First-principles data

Ru [No. 194], Ni dissolved
functional: r2SCAN
remark: this method missed its lab check on differences between solutes
equilibrium activation energy of diffusion by vacancies, from its most stable site: 4.72 eV